{"compound": "gaseous MnO2Cl⁻", "system": "quartet, anion of: chlorodioxomanganese", "method": "ωB97X-D3(BJ)", "remark": "a ground state's spin is unsure", "Hirshfeld charge on the Mn atom [e]": 0.32, "Hirshfeld charge on each O atom [e]": -0.48, "Hirshfeld charge on the Cl atom [e]": -0.36, "Hirshfeld spin population on the Mn atom": 2.78, "Hirshfeld spin population on each O atom": 0.09, "Hirshfeld spin population on the Cl atom": 0.05}
{"compound": "SrF2(111)", "system": "reaction Sr* + 2 F* + 2 CH4(g) → Sr vacancy + Sr(CH3)2(g) + 2 HF(g) at a top Sr atom (originally bonded to 7 F), 1.29 nm² cell", "method": "r²SCAN+rVV10", "remark": "this method missed its lab check on which materials etch", "overall reaction energy per atom removed [eV]": 12.45}
{"compound": "amorphous InGaZnO4 (cooled at 3 K/ps)", "system": "In atom (bonded to 6 O at 2.11 to 2.43 Å), defect-free, quenched sample 4", "method": "r²SCAN with semicore states", "remark": "such values missed their lab check, which had only other elements; a learned potential made the glass", "quadrupole coupling C_Q of ¹¹⁵In [MHz]": 109}
{"compound": "amorphous Ta₃₀Ti₄₅N₂₅ (a-Ta₃₀Ti₄₅N₂₅)", "system": "structure obtained by quenching the liquid", "method": "DFT-PBEsol", "remark": "one sample is partly crystalline; a learned potential made the glass", "shortest distance from N to the nearest N [Å]": 2.50, "shortest distance from N to the nearest Ta [Å]": 2.00, "shortest distance from N to the nearest Ti [Å]": 1.93, "shortest distance from Ta to the nearest Ta [Å]": 2.48, "shortest distance from Ta to the nearest Ti [Å]": 2.49, "shortest distance from Ti to the nearest Ti [Å]": 2.22}
{"compound": "bare, unpassivated (110) NiAl", "system": "Si atom (bonded to 3 H, and to 2 Ni of the surface; one of 2 alike) of intact adsorbed Si2H6, at a coverage of 1.08/nm²", "method": "RPBE ΔSCF on r²SCAN+rVV10 geometries", "remark": "its lab check passed, but had no case like this; partly dissociated, with a bond stretched by over 18%", "core-level Si 2p3/2 binding energy (from the Fermi level, calibrated to one measured line) [eV]": 99.90}
{"compound": "the gas-phase ion-pair formation e⁻ + AlOI → AlI⁺ + O⁻ + e⁻", "method": "PBE0-D3(BJ)//ωB97X-D3(BJ)", "remark": "not checked against measurements", "thermochemical threshold energy at 0 K [eV]": 11.52}
{"compound": "the reaction NiF* → Ni* + F* on Ni-terminated δ-Ni2Si(100) (axes b < a < c)", "method": "rev-vdW-DF2", "remark": "the saddle is mainly another motion than the bond's breaking", "Ni-F distance in the transition state (breaking bond) [Å]": 1.84, "magnitude of the transition state's imaginary frequency (rigid slab) [cm-1]": 110, "net Bader charge on the adsorbate in the transition state [e]": -0.46, "zero-point correction to the forward barrier [eV]": -0.01}
{"compound": "bare Cu(111) surface", "system": "ordered monolayer of the phosphonic acid C18H39O3P (R-PO(OH)2 → RPO3* + H2, R = octadecyl), grafting density 5.21 molecules/nm², 2 per simulation cell", "method": "rev-vdW-DF2", "remark": "includes a rearrangement of the surface", "number of gauche bonds in the tails [per cell]": 0, "mean number of bonds to the surface [per molecule]": 4.5, "mean bond length from the molecule's O to the surface's Cu [Å]": 1.98}
{"compound": "gas-phase ion-pair formation e⁻ + MgH(NMe2) → Mg(NMe2)⁺ + H⁻ + e⁻", "method": "r²SCAN-D4//ωB97X-D3(BJ)", "remark": "not checked against measurements; a ground state's spin is unsure", "thermochemical threshold energy at 0 K [eV]": 8.86}
{"compound": "HfO₂ (polar orthorhombic, No. 29) doped with Nb on 6.25% of cation sites and N on 3.12% of anion sites", "system": "fully relaxed, one Hf₃₀Nb₂O₆₂N₂ special quasirandom structure (SQS), single-domain, x_1 along the long axis and x_3 along P, with P referenced to fluorite", "method": "hybrid DFT (HSE06)", "remark": "not checked against measurements", "elastic constant C44 [GPa]": 98, "elastic constant C55 [GPa]": 88, "elastic constant C66 [GPa]": 131}
{"compound": "O_i defect in amorphous Ga-Zn oxide, cation ratio Ga:Zn = 1:5", "system": "Fermi level at the CBM, chemical potential set by ½O₂, site forming a peroxide-type O–O dimer in the 0 charge state, with Zn neighbors at 1.99 and 2.02 Å from one atom and 2.05 and 2.12 Å from the other", "method": "hybrid DFT (HSE06)", "remark": "a learned potential made the glass; not checked against measurements, and a related check on crystals missed; one site in one model", "formation energy (charge 0) [eV]": 0.64, "formation energy (charge -2) [eV]": -1.82}
{"compound": "the gas-phase ion-pair formation e⁻ + WI3 → WI2⁺ + I⁻ + e⁻", "method": "ωB97M-V//ωB97X-D3(BJ)", "remark": "not checked against measurements", "thermochemical threshold energy at 0 K [eV]": 7.86}
{"compound": "gas-phase reaction NCCHO → HCN + CO", "method": "ωB97M-V//PBE0-D3(BJ)", "remark": "not checked against measurements", "reaction enthalpy at 298 K [kJ/mol]": -30.2}
{"compound": "reaction WHF₅(g) + e⁻ → WHF₄⁻(g) + F(g)", "method": "ωB97M-V//ωB97X-D3(BJ)", "remark": "not checked against measurements", "thermochemical threshold energy at 0 K [eV]": 1.85}
{"compound": "c-BN", "system": "Fe_B center, charge-state-specific ground-state geometry", "method": "DFT (r2SCAN)", "remark": "not checked against measurements", "isotropic principal value of the elastic dipole (positive if it expands the crystal) (charge 0) [eV]": 24.9}
{"compound": "GaN", "system": "Cr_Ga center, charge 0, spin 3/2, about C1 symmetry, nucleus: Ga with 4 N at 1.94 to 1.96 Å, 3.16 Å from the atom with the most spin", "method": "r²SCAN on HSE06 geometries", "quadrupole coupling eQVzz/h of ⁶⁹Ga [MHz]": 4.89, "net spin on the atom (in its Voronoi cell) [electrons]": 0.006}